First-principles data

ZB GaN containing 33.3% neodymium (cation basis), fully relaxed Ga32Nd16N48 supercell, one special quasi-random structure by r2SCAN+rVV10 => mean Bader charge of Ga 1.59 e, mean Bader charge of Nd 1.84 e, mean Bader charge of N -1.68 e
unpassivated silicon (100) in the p(2×2) tilted-dimer structure, Al atom (bonded to 3 Cl, and to Si of the surface) of intact adsorbed AlCl3, coverage = 0.85/nm2 by PBEsol ΔSCF on r2SCAN+rVV10 geometries (remark: not checked against measurements) => core-level Al 2p3/2 binding-energy shift (relative to Al bonded to 3 Cl in gaseous AlCl3) -2.69 eV
boron nitride (P63mc), slip by [0001] on (10-10), interlayer distance across the slip plane: 1.47 Å by r²SCAN (remark: not checked against measurements; the true top may lie between two points; the crystal came apart on this path, so it's no barrier to slip) => unstable stacking fault energy (relaxed only along the normal) 8531 mJ/m², fraction of the slip at the energy's maximum (relaxed only along the normal) 0.38, greatest restoring stress (relaxed only along the normal) 136.98 GPa
(101)-oriented alpha-cristobalite SiO2 with a silanol number of 4.9 OH/nm2 (all single silanols), reaction O-AlBr2* + H → O-AlBr* + HBr (ligand's removal by a hydrogen atom; following O-H* + AlBr3 → O-AlBr2* + HBr; the grafted Al is bonded to one O and one OH of the surface), 1.63 nm² supercell by HSE06-D3(BJ)//r2SCAN+rVV10 (remark: not checked against measurements; no other adsorption site was searched) => adsorption energy before reaction (negative if bound) -0.02 eV
iridium (Fm-3m), B_i by r²SCAN => relaxation volume (216-site supercell) 9.3 Å³, distance from the defect atom to the nearest Ir atom 2.05 Å, Bader charge of the B defect atom 0.39 e
gallium nitride (P63mc), I2 stacking fault on (0001), 3% tensile strain normal to the plane, including the work done against the constant normal stress by LDA on r2SCAN geometries (remark: not checked against measurements) => fault energy 34.9 mJ/m²
amorphous Si3N4 film surface with NH2 and NH site densities of 4.3 and 4.3 nm⁻², respectively, reaction N-H* + Hf(OiPr)4 → N-Hf(OiPr)3* + iPrOH (Hf(OiPr)4 = tetraisopropoxohafnium) at a full inhibitor layer of acetylacetone (enol) (bound by Hacac + NH2* → C5H7O2* + NH3; 3.4 per nm²), less one molecule per cell,, lateral cell area 1.16 nm², under 10 Pa of gas by transition-state theory on ωB97M-V//r2SCAN+rVV10 (remark: not checked against measurements; crowded by its periodic images; from a constrained structure, not a true saddle; its edge-sharing tetrahedra may be unusually reactive; one patch of a glass that a learned potential made; the slab has a lower form; with estimated vibrations) => log10 of the net rate per site in s⁻¹, ignoring competing reactions (150 °C) -18.8, log10 of the net rate per site in s⁻¹, ignoring competing reactions (250 °C) -16.4, log10 of the net rate per site in s⁻¹, ignoring competing reactions (350 °C) -14.8
F migration at Al(111) (toward the bulk), F coverage 2.0 atoms/nm², from the most stable surface site to the most stable subsurface site up to 2.15 Å deep by BEEF-vdW + harmonic transition-state theory on rescaled rev-vdW-DF2 geometries and vibrations (remark: not checked against measurements; has an imaginary mode, so a lower structure may lie near) => log10 of the rate constant in s⁻¹ (200 °C) -9.7, log10 of the rate constant in s⁻¹ (300 °C) -5.9, log10 of the rate constant in s⁻¹ (400 °C) -3.2
non-polar orthorhombic (Pbcn) HfO2 with N on 6.25% of the anion sites and compensating vacancies on 3.12% of the O sites, stress-free, Hf32O58N4 cell by HSE06 on r2SCAN+rVV10 geometries (remark: not checked against measurements) => highest filled level relative to the polar Pca21 phase's (aligned at the anions) -0.15 eV, lowest empty level relative to the polar Pca21 phase's (aligned at the anions) -0.56 eV
gas-phase dissociative ionization e⁻ + 4-ClC6H4NH2 → C6H4Cl⁺ (SMILES Clc1cc[c]cc1) + NH2 + 2 e⁻, parent molecule: 4-chloroaniline by B2GP-PLYP-D3(BJ)//ωB97X-D3(BJ) (remark: this method's mean absolute error is over its lab check's limit) => thermochemical threshold energy at 0 K 12.90 eV
hydroxylated MgO(111), with 13.1 bridging OH per nm², C atom (in C2H5S, which has no bond to the surface; bonded to 3 H and C) of the adsorbed product of the step OH* + EtSH → SEt* + H2O, coverage 1.09 per nm² by r2SCAN ΔSCF on r2SCAN+rVV10 geometries (remark: not checked against measurements; the product may have lower forms) => core-level C 1s binding-energy shift (relative to C bonded to 3 H and C in gaseous EtSH) -2.68 eV, initial-state part of the C 1s shift (relative to C bonded to 3 H and C in gaseous EtSH) -1.60 eV, final-state (screening) part of the C 1s shift (relative to C bonded to 3 H and C in gaseous EtSH) -1.08 eV
aluminum nitride, N_i, charge 0, spin 1/2, about Cs symmetry, nucleus: Al with 4 N at 1.83 to 1.88 Å, 1.83 Å from the atom with the most spin by DD-PBE0 on HSE06 geometries (remark: the isotropic part lacks core polarization) => isotropic ²⁷Al hyperfine coupling a -23.7 MHz, axial ²⁷Al hyperfine coupling b (A∥ = a + 2b) 0.60 MHz